First-principles data

the reaction AlH2(N(CH3)3)* → AlH2* + N(CH3)3* on Cu(111) | rev-vdW-DF2 (remark: this method missed its lab check) | Ea from the adsorbed reactant 0.78 eV
unimolecular decomposition of MnCl(CO)2(g) to Mn(CO)2(g) and Cl(g) | PBE0-D3(BJ)//ωB97X-D3(BJ) (remark: not checked against measurements) | BDE(0 K) 4.12 eV
gaseous GeF3I, name: trifluoroiodogermane | binary-encounter-Bethe (BEB) theory on Hartree-Fock orbitals with an ωB97M-V threshold (remark: not checked against measurements) | maximum total electron-impact ionization cross section 9.33 Å² | electron energy at the ionization cross section maximum 84 eV
anatase polymorph of TiO2 doped substitutionally with 1 Ga (for Ti) and interstitially with 1 H per 8 formula units, lowest arrangement found, stress-free, space group P1, the ideal anatase cell's axes a ≤ b, single domain at 0 K and fixed strain | PBEsol (remark: the same calculation in r2SCAN+rVV10 missed its lab check) | dielectric constant along b between fields of ±1 MV/cm 56.7 | P_ind along b (E = 1 MV/cm, stiffer sense) 4.81 μC cm⁻² | dielectric energy density at 1 MV/cm applied in the less easily polarised sense of the b axis 2.36 J/cm³ | ΔPb from 0 to 1 MV/cm (E ∥ b, softer sense) 5.06 μC cm⁻² | Wst (1 MV/cm, E ∥ b, softer sense) 2.53 J/cm³